Computed values

[transition-state theory on r2SCAN+rVV10] β-Si3N4(0001) with 6.0 OH and 6.0 NH per nm², reaction EtOH → OEt* + H* (by O-H scission, opening one of the surface's Si-N bonds; EtOH = ethanol), 1.50 nm² cell, gas at 10 Pa (remark: this method missed its lab check on sticking probabilities; the product can fall back, so it assumes a further step that takes 1 s; the slab has a lower form; with estimated vibrations): log10 of the net turnover frequency in s⁻¹ at 150 °C, neglecting competing reactions = -18.0, log10 of the net turnover frequency in s⁻¹ at 250 °C, neglecting competing reactions = -16.1, log10 of the net turnover frequency in s⁻¹ at 350 °C, neglecting competing reactions = -15.6, log10 of the net turnover frequency in s⁻¹ at 450 °C, neglecting competing reactions = -15.3